Calculated properties

orthorhombic CrTiSb [Pnma] / PET-OMat-S (machine-learned potential) / lowest optical-branch frequency at the BZ center (negative for an imaginary mode): -114.5 cm^-1
orthorhombic ZnSiO<sub>3</sub> (zinc metasilicate) [Amm2] / SevenNet-0 (machine-learned potential) / lowest optical-branch frequency at the BZ center (negative for an imaginary mode): 76.37 cm^-1